A complex of vanadium on the silicon site and a hydrogen interstitial in 4H-silicon carbide (4H polytype, charge 0, spin 1, on the quasi-cubic site of Si, about Cs symmetry, nucleus: V with 1 H at 1.74 Å and 5 C at 1.97 to 2.54 Å, part of the defect and with the most spin) was studied in PBEsol on HSE06 geometries, where its spin density integrated over the atom's Voronoi cell equals 1.575 electrons.

A complex of carbon on the oxygen site and titanium on the zirconium site in monoclinic zirconia (P2$_{1}$/c, No. 14) (charge +1, spin 1/2, on the O site with 3 Zr at a mean 2.09 Å, about C1 symmetry, nucleus: Zr with 7 O at 2.03 to 2.38 Å, 3.16 Å from the atom with the most spin) was studied in HSE (remark: this charge is never the stable one), where its spin density integrated over the atom's Voronoi cell equals 0.018 electrons, its spin-up minus spin-down s occupation in the atom's PAW sphere equals 0.002 electrons, its p-orbital spin population in the atom's PAW sphere equals 0.001 electrons and its N$_{d}$↑ − N$_{d}$↓ in the atom's PAW sphere equals 0.012 electrons.

Within r2SCAN on HSE06 geometries, a complex of fluorine on the oxygen site and nitrogen on the oxygen site in zircon-type hafnium silicate (charge +1, spin 1/2, about Cs symmetry, nucleus: F with 1 Si at 1.66 Å and 2 Hf at 2.31 to 2.61 Å, part of the defect, 2.58 Å from the atom with the most spin) is found to have a spin density integrated over the atom's Voronoi cell of -0.001 electrons.

Nb on Hf's site next to Sr on Hf's site in monoclinic HfO2 (P21/c) (charge 0, spin 1/2, about C1 symmetry, nucleus: Hf with 7 O at 2.02 to 2.46 Å, 2.03 Å from the atom with the most spin) was studied in PBEsol on HSE06 geometries (remark: this charge is never the stable one), where its spin density integrated over the atom's Voronoi cell equals -0.010 electrons.

Al on Si's site next to Te on Si's site in diamond cubic Si (Fd-3m) (charge 0, spin 1/2, about C3v symmetry, nucleus: Si with 4 Si at 2.36 Å, 4.26 Å from the atom with the most spin, mean of 3 alike) was studied in HSE (remark: the cell is far too small for this state), where its spin density integrated over the atom's Voronoi cell equals 0.003 electrons and its spin-up minus spin-down s occupation in the atom's PAW sphere equals 0.001 electrons.

A complex of tantalum on the hafnium site and a missing oxygen atom in HZO (Pc, No. 7) (polar orthorhombic phase, Hf and Zr in alternate (001) planes, charge 0, spin 1/2, on the O site with 2 Hf and 2 Zr at a mean 2.19 Å, about C1 symmetry, nucleus: Ta with 6 O at 2.03 to 2.18 Å, part of the defect and with the most spin) was studied in DD-PBE0 on HSE06 geometries, where its spin density integrated over the atom's Voronoi cell equals 0.586 electrons.

A complex of zirconium on the silicon site and an oxygen interstitial in quartz (silica) (P3$_{2}$21, No. 154) (charge +1, spin 1/2, about C1 symmetry, nucleus: Si with 4 O at 1.59 to 1.71 Å, 2.52 Å from the atom with the most spin) was studied in r2SCAN on HSE06 geometries, where its spin density integrated over the atom's Voronoi cell equals 0.004 electrons.

A complex of fluorine on the oxygen site and a hydrogen interstitial in bixbyite yttrium oxide (charge -1, spin 1/2, about C1 symmetry, nucleus: Y with 6 O at 2.24 to 2.38 Å, 3.66 Å from the atom with the most spin) was studied in DD-PBE0 on HSE06 geometries, where its spin density integrated over the atom's Voronoi cell equals 0.141 electrons.